Within PBEsol, Pd2CuSn4 in R-3m (-0.8% biaxial strain in the (10-10) plane) is found to have a mean density of states in a window of roughly ±0.2 eV centred on E_F of 0.363 states/eV per atom, an E_strain of 0.977 meV atom⁻¹ and a half-trace of the in-plane stress tensor (compression negative) of -0.975 GPa.
Ti in P6/mmm was studied in PBEsol, where its mean density of states in a window of roughly ±0.2 eV centred on E_F equals 0.999 states/eV per atom and its average Fermi velocity equals 2.284 10⁵ m/s.
BaCuAlSi2 in I-4m2 (-0.8% uniaxial strain along [001]) was studied in r²SCAN, where its mean density of states in a window of roughly ±0.2 eV centred on E_F equals 0.199 states/eV per atom, its E_strain equals 0.328 meV atom⁻¹ and its uniaxial stress (tension positive) equals -0.821 GPa.
HfZrNiSi3 in Amm2 (on the lattice of HfTiNiSi3) was studied in vdW-DF3-opt2, where its mean density of states in a window of roughly ±0.2 eV centred on E_F equals 0.554 states/eV per atom.